Computed values

compound, space group, case, functional, remark, result
amorphous In-Ga-Zn oxide (In:Ga:Zn = 3:1:1), -, "O atom (bonded to 2 In and 1 Zn; 3.92 Å from the defect) at an O vacancy with one H 3.9 Å away (charge -1; as H on metal; the missing O was bonded to 2 In and 1 Zn; the metals nearest to the vacant site are Ga at 1.1 Å, Zn at 1.8 Å, Zn at 2.0 Å, In at 3.3 Å and Zn at 3.4 Å)", HSE06 on r2SCAN geometries, "such values missed their lab check; a learned potential made the glass; it may ionize in a larger cell; metals trap two of the electrons, and in HSE06 such forms are almost never as stable as charge +1", ¹⁷O QCC (C_Q) 5.10 MHz
amorphous InGaZnO_x (In/Ga/Zn molar ratio 1/3/6), -, "O atom (bonded to 4 Zn; 3.01 Å from the defect) at an O vacancy with one H 2.3 Å away (charge -1; as H on metal; the missing O was bonded to 1 Ga and 3 Zn; the metals nearest to the vacant site are Ga at 1.5 Å, Zn at 1.7 Å, Zn at 1.7 Å, Zn at 2.6 Å and In at 3.4 Å)", LAK on r2SCAN geometries, "such values missed their lab check; a learned potential made the glass; metals trap two of the electrons, and in HSE06 such forms are almost never as stable as charge +1", ¹⁷O QCC (C_Q) -1.41 MHz
orthorhombic zirconium disilicide, Cmcm, interstitial carbon (Cᵢ) diffusion, PBEsol on rescaled r2SCAN geometries, "not checked against measurements; one hop wasn't confirmed by a DFT saddle, so a barrier may be higher", migration energy Em along [001] excluding zero-point energy 1.19 eV; Em along [001] (incl. r2SCAN ZPE) 1.15 eV
a 4-atom Bi cluster on bare InP(110), -, unreacted with the surface, DFT (PBEsol), the same calculation in r2SCAN+rVV10 missed its lab check, energy of the heaped or upright form relative to the flat-lying form 0.43 eV
amorphous InGaZnO_x (In/Ga/Zn molar ratio 3/2/1), -, "O atom (bonded to 1 In, 1 Ga and 2 Zn; 3.01 Å from the defect) at interstitial H (charge -1; as a hydroxyl; nearest metals Ga at 2.4 Å, Ga at 2.5 Å, In at 2.6 Å, In at 2.9 Å and Ga at 3.3 Å)", LAK on r2SCAN geometries, "such values missed their lab check; a learned potential made the glass; metals trap two of the electrons, and in HSE06 such forms are almost never as stable as charge +1", ¹⁷O QCC (C_Q) -2.29 MHz
reaction IrCp(CO)2* → Ir(cyclo[CCHCHCHCH])(CO)2* + H* on Ir(211) precovered with 5.5 H per nm², -, 1.82 nm² surface supercell, r2SCAN+rVV10//rev-vdW-DF2, "the same calculation in rev-vdW-DF2 missed its lab check on clean surfaces' barriers; an adsorbate's ring lies on the surface, and has nearly left its metal", forward activation barrier from the adsorbed reactant 0.72 eV
monoclinic hafnia, -, "pair made of a carbon dopant on an oxygen site and copper in an interstitial position, charge 0, spin 1/2, on the O site with 4 Hf at a mean 2.20 Å, about C1 symmetry, nucleus: Cu with 1 C at 1.87 Å, 2 O at 1.91 to 1.98 Å and 3 Hf at 2.59 to 2.72 Å, part of the defect, 1.87 Å from the atom with the most spin", hybrid DFT (HSE06), "transition-metal guests' couplings missed their lab check; much of the isotropic part may be the PAW potential's error; the orbital term is left out, and may be large", Fermi contact contribution to the ⁶³Cu hyperfine coupling -119 MHz
"SiHI₂ on Si-precovered (11.8 nm⁻²), Si-terminated TaSi₂(101̄2)", -, 1.53 nm² surface supercell, optB88-vdW//rev-vdW-DF2, the same calculation in rev-vdW-DF2 missed its lab check on clean surfaces; an adsorbed state may be short-lived, change in adsorption energy relative to the clean surface (positive = weaker binding) -0.10 eV
"Se-doped AlSb (F-43m, 6.25% of Sb sites substituted, 1.1×10²¹ cm⁻³)", -, "neutral dopant repeated periodically, cell clamped at the dopant-free r2SCAN+rVV10 lattice, SO coupling ignored", LAK on r2SCAN geometries, the same calculation in HSE06 missed its lab check, "calculated Eg(doped) − Eg(undoped), taken between host-like band edges -0.025 eV"
interstitial O near the interface of amorphous HfO2 on amorphous In2O3, -, "1.1 Å into the amorphous In2O3 from interface 2, bonded to 2 In + 1 O at charge +2, bonded to 1 Hf + 3 In at charge -2", HISS, one site in one model; includes a wider rearrangement of the stack; the defect moves or rebonds away from this site; not converged with the cell's size; the same calculation in HSE06 missed its lab check, U_eff = E(q+1) + E(q−1) − 2E(q) at q = -1 -1.31 eV
α-aluminum oxide, -, "pair made of a nitrogen dopant on an oxygen site and copper in an interstitial position, charge -1, spin 1/2, about C1 symmetry, nucleus: O with 4 Al at 1.85 to 2.08 Å, 2.08 Å from the atom with the most spin", DD-PBE0 on HSE06 geometries, "this charge is never the stable one; the sign means little, as η is near 1", ¹⁷O quadrupole coupling constant 2.71 MHz
α-quartz germania, -, "pair made of a hafnium dopant on a germanium site and hydrogen in an interstitial position, charge +1, atom: Hf with 4 O at 1.91 to 2.08 Å, part of the defect", PBEsol ΔSCF on r2SCAN geometries, "such values missed their lab check, which had only other elements; the frozen core may make Hf's shifts 10 to 20% too large", ΔEB(Hf 4f) relative to Hf_Ge (q = 0) 1.24 eV
"initially bare cubic TaN(100), then modified (N replaced by O: 5.2 per nm²)", -, "recoil ejection of O from the surface, outward normal impulse on an outermost oxygen atom bound to the surface via 2 tantalum neighbors, 0.77 nm² simulation cell at 0 K", RPBE on r2SCAN geometries, not checked against measurements, energy cost of removing a neutral oxygen atom with all atomic positions fixed 7.78 eV
cubic diamond (carbon), -, "pair made of arsenic at a substitutional site and a carbon self-interstitial, charge -1, Cs symmetry, local vibrational mode: the highest of 5 found about its light atoms, mainly a stretch of C-C", HSE06 at r2SCAN's lattice, "the defect has a further local mode, which wasn't calculated", harmonic vibrational frequency 1870 1/cm
Au, Fm-3m, Hf on Au's site at the coherent twin boundary on (111), r2SCAN (VASP), -, relaxation volume far from the fault 2.3 Å^3
monoclinic HfO2(001) between Ti3AlC(001) electrodes, -, O atom (bonded to 1 Ti at 1.99 Å and 2 Hf at 2.00 to 2.21 Å; 3.2 Å from the defect's centre; 1.9 Å into the monoclinic HfO2(001) from the electrode's outer plane) at C on O's site (1.5 Å outside the electrode's outer plane) in a stack, LAK ΔSCF on r2SCAN geometries, atoms' shifts narrowly missed their lab check; one small model of the interface; atoms move off their sites; the stack's own moments are left out, defect-induced shift in the O 1s binding energy of the same atom -0.32 eV
Ru₃₆Ta₅₄C₁₀ (amorphous), -, amorphized by a melt-quench cycle, LDA on PBEsol geometries, a learned potential made the glass, N(EF) 0.72 states/(eV atom)
oxidative attack of H₂O₂ on the Si–Si bond of SiH(SiH₃)₂–SiH₃ (a cluster representing silicon) in water, -, "no additional explicit waters, 1 M etchant, concerted oxidation", DLPNO-CCSD(T)/CBS//B3LYP-D4 plus ωB97M-V/SMD solvation, this method missed its lab check, "G_rel of the reactant complex (RC) at 25 °C, with the infinitely separated reactants set to zero 25.2 kJ/mol; Gibbs free energy of activation from the separated reactants, 2 × Si–O formed, Si–Si and O–O broken, T = 25 °C 170.7 kJ/mol; relative free energy of the product complex (PC) at 25 °C, with the sum of the isolated reactants set to zero -471.3 kJ/mol"
beta-gallium(III) oxide, -, "pair made of a nitrogen dopant on an oxygen site and a vacant oxygen site, O sites: CN = 4 to Ga, d_avg = 2.01 Å, and CN = 3 to Ga, d_avg = 1.87 Å, M = 1 μB (q = +2), 0 μB (q = +1), metastable at q = +1", HISS, -, generalised configuration coordinate offset ΔQ between the +2 and +1 charge states 2.29 amu^½ Å; maximum atomic displacement between charge states +2 and +1 0.19 Å
"RuH₂(PF₃)₄(ads) → RuH(PF₃)₄(ads) + H(ads) on Al-terminated RuAl(100), C₂H₅-precovered at 4.3 nm⁻²", -, 1.61 nm² surface supercell, r2SCAN+rVV10//rev-vdW-DF2, the same calculation in rev-vdW-DF2 missed its lab check on clean surfaces' barriers; the program warned about an electronic state, ETS − E(gas-phase reactant) 0.67 eV
B on Si's site with added H near the interface of nitrided SiO2 on 4H-SiC(11-20), -, "interface 1, depth 1.9 Å on the 4H-SiC side", hybrid DFT (HSE06), one site in one model; not checked against measurements, "Eb (positive = bound) vs. H_i at 6.8 Å depth in 4H-SiC, EF = E_VBM of 4H-SiC 2.28 eV; Eb (positive = bound) vs. H_i at 6.8 Å depth in 4H-SiC, EF = (EV + EC)/2 of 4H-SiC 3.15 eV; binding energy (positive if bound) relative to interstitial H 6.8 Å into the 4H-SiC, Fermi level at the CBM of 4H-SiC 0.48 eV"
clean (101̄0) face of beta-Si₃N₄, -, "etch step COF2(g) → COF (on 1 N) + F (on 1 Si) (COF2 breaking its C-F bond), 1.32 nm² supercell", RPBE//r2SCAN+rVV10, not checked against measurements, reactant adsorption energy (negative if bound) -0.34 eV; energy of the product state with respect to the non-interacting reactants -1.25 eV
In₀.₅Ga₀.₅As(110) + 11.0 Cl/nm² (adsorbed on the bare surface), -, "removal of one surface atom as InCl3(g), surface unit cell of 1.46 nm²", RPBE//r2SCAN+rVV10, "not checked against measurements; a rebuilt layer, which a real surface needn't reach; an upper bound; the alloy is an ordered stand-in", "minimum removal energy over the sites sampled, any ligands coming from the surface 0.15 eV"
solid Zr(C7H7)(C5H4Me) (C7H7 has SMILES C1=CC=C[CH-]C=C1), -, P21/c molecular crystal with 4 formula units in the primitive unit cell, r2SCAN+rVV10//rev-vdW-DF2, the same calculation in rev-vdW-DF2 missed its lab check on differences between like compounds; melting and decomposition are ignored; a very soft mode may overstate the entropy and pressure, decimal logarithm of the saturated vapour pressure in Pa at 50 °C -1.3; decimal logarithm of the saturated vapour pressure in Pa at 100 °C 1.0; decimal logarithm of the saturated vapour pressure in Pa at 150 °C 2.7
bare r-TiO₂(110) (r = rutile), -, "etch step *Ti + *OH + HF(g) → *Ti-F + H2O(g) (HF turning OH into H2O; once the site has reacted with 1 HF), surface unit cell of 1.15 nm²", HSE06-D3(BJ)//r2SCAN+rVV10, not checked against measurements; a better way to the gas may need less; no saddle was found; sensitive to the slab's thickness, "effective barrier including desorption, defined as the largest rise from any state to a later state 1.64 eV"
zinc-blende GaP, F-43m, "Y on Ga's site, in its lowest form at each charge", hybrid DFT (HSE06), not checked against measurements, "change in defect formation energy at -1.5% volumetric strain under hydrostatic deformation, charge state 0 162 meV; change in defect formation energy at +1.5% volumetric strain under hydrostatic deformation, charge state 0 -158 meV; change in defect formation energy at -2% biaxial strain in the (001) plane for charge state 0 227 meV; change in defect formation energy at +2% biaxial strain in the (001) plane for charge state 0 -257 meV; strain-induced shift in formation energy for charge state q = 0, uniaxial stress along [110], ε = -1% 56 meV; strain-induced shift in formation energy for charge state q = 0, uniaxial stress along [110], ε = +1% -63 meV"
rock-salt magnesium oxide, -, "pair made of a boron dopant on a magnesium site and a vacant oxygen site, charge 0, spin 1/2, about Cs symmetry, nucleus: O with 6 Mg at 2.05 to 2.12 Å, 4.18 Å from the atom with the most spin, mean of 2 alike", hybrid DFT (HSE06), -, ¹⁷O hyperfine coupling (Axx + Ayy + Azz)/3 -22.1 MHz; anisotropic ¹⁷O hyperfine coupling constant b (A∥ = a + 2b) -2.22 MHz; ¹⁷O quadrupole coupling constant -0.14 MHz; asymmetry parameter η 0.31; spin density integrated over the atom's Voronoi cell 0.017 electrons; s-orbital spin population in the atom's PAW sphere 0.002 electrons
ferroelectric orthorhombic (Pca2_1) Hf₀.₅Zr₀.₅O₂(001) sandwiched between RuAl(110) electrodes under short-circuit conditions, -, "8 cation planes thick, ordered alloy, CsCl-type RuAl strained to fit the film, abrupt single-domain model, polarization counted from cubic fluorite, with 1/2 H added for each outermost cation at its top interface, polarized away from the top interface, at the interface that the polarization points toward", r2SCAN+rVV10, not checked against measurements; the film reconstructed here, area-normalised count of contacts from film zirconium to electrode ruthenium 8.8 per nm²; closest Zr(film)···Ru(electrode) contact 2.49 Å; average Zr(film)–Ru(electrode) contact distance 3.15 Å; area-normalised count of contacts from film hafnium to electrode ruthenium 7.6 per nm²; closest Hf(film)···Ru(electrode) contact 2.59 Å; average Hf(film)–Ru(electrode) contact distance 3.11 Å
3C-SiC, F-43m, "Al on Si's site next to B on C's site, in its lowest form at each charge", DFT (r2SCAN), not checked against measurements, "minimum principal component of the elastic dipole tensor for q = 0 (positive = expansive) 1.6 eV; intermediate eigenvalue of the elastic dipole tensor in charge state 0 (positive for lattice expansion) 16.6 eV; highest principal component of the elastic dipole tensor, P_max (charge state 0, positive for expansion of the host) 16.6 eV"
Ga-substituted wurtzite Zn₀.₆₇Mg₀.₃₃O (cation-site fraction 4.17%) with compensating cation vacancies (cation-site fraction 2.08%), -, "relaxed lattice parameters and positions (zero stress), one Zn₂₉Mg₁₆Ga₂O₄₈ SQS, no configurational averaging", DFT (r2SCAN), not checked against measurements, static dielectric constant perpendicular to c at fixed strain 7.39; static relative permittivity εr along c at constant strain 8.73
amorphous In-Ga oxide (In:Ga = 2:1), -, "O atom (bonded to 3 In; 3.86 Å from the defect) at an O vacancy holding one H (charge -1; as H on metal; the missing O was bonded to 4 In; nearest metals In at 2.0 Å, In at 2.2 Å, In at 2.4 Å, In at 2.6 Å and Ga at 3.4 Å)", DFT (r2SCAN), "not checked against measurements; a learned potential made the glass; it may ionize in a larger cell; metals trap two of the electrons, and in HSE06 such forms are almost never as stable as charge +1; includes a lasting rearrangement of the glass; without the cell's charged background, about 0.2 eV higher per unit of positive charge; with the core hole its sign may differ", initial-state O 1s core-level binding energy shift relative to the O average in the defect-free film -0.14 eV; initial-state ΔBE(O 1s) vs. the same atom without the defect 0.27 eV
an O vacancy near the interface of amorphous HfO2 on amorphous Al2O3, -, "1.9 Å into the amorphous Al2O3 from interface 1, at a site bonded to 3 Al", TASK, one site in one model; a metastable level in HSE06; the same calculation in HSE06 missed its lab check, +1/0 CTL referenced to the VBM of amorphous HfO₂ 3.27 eV